DFT results

* Cd3 S1 Se1 Te1 (P6₃mc, hexagonal): Stillinger-Weber (force field) lowest Γ-point phonon frequency excluding acoustic modes (imaginary reported as negative) 31.17 1/cm
* Ag1 Au1 H6 Rb2 (I4/mmm, tetragonal): HSE06 unit-cell edge length a 6.089 Å, unit-cell parameter c 9.232 Å, crystallographic density D_x 4.675 g/cm3, average nearest-neighbor distance 1.954 Å, minimum interatomic distance 1.640 Å
* As2 Hf1 Ni7(100) surface (I4/mmm, tetragonal), 7.4 Å thick: HSE06 (remark: doubtful: it includes the strain energy of another functional's geometry) surface energy 1.68 J/m²
* Cu8 Sn1 (I4/mmm, tetragonal), neutral Sn on the Cu site (next to 10 Cu and 2 Sn), Cu-rich case, periodic cell with 27 atoms: MACE-MPA-0 (machine-learned potential) E_form 0.79 eV
* Ba1 Cs2 S4 Sn2(010) surface (C2/m, monoclinic), 8.3 Å thick: HISS ionization potential (IP) 3.96 eV
* Al3 In4 Sb7 (Imm2, orthorhombic), neutral In vacancy (site 1 of 2), 28-atom host supercell, chemical potentials taken from the elemental phases: PET-MAD-S 1.6 (machine-learned potential) E_form 2.90 eV
* Cl2 F1 Fe1 K1 (P4/mmm, tetragonal), O substitutional on F, on 1 of 6 sublattice sites: r2SCAN+rVV10 (remark: doubtful) total spin moment m_s of the cell 0.000 Bohr magnetons, largest single-site spin moment (m_max) 3.442 Bohr magnetons
* As3 Cd6 P9 Si5 Sn1 (P1, triclinic), middle dopant–dopant configuration: r²SCAN pair interaction energy E_int (negative values indicate attraction) -0.075 eV
* SnGe3 (Cmcm): HSE06 calculated energy band gap 0.00 eV
* Sc2Zr3Zn2 (R3m), (11-20) surface, 7.2 Å film: r²SCAN average nearest-neighbor distance 2.808 Å, film thickness measured between the outermost atomic centers 5.112 Å, minimum interatomic distance 2.702 Å
* Ga2 In1 N6 Sc3 (Amm2, orthorhombic): HSE06 calculated maximum gap around the Fermi energy 1.905 eV, calculated gap between the highest occupied and lowest unoccupied levels 1.905 eV
* Ag3SiTe4 (I-42m), (100) surface, 15.4 Å film: PBEsol surface energy 0.41 J/m²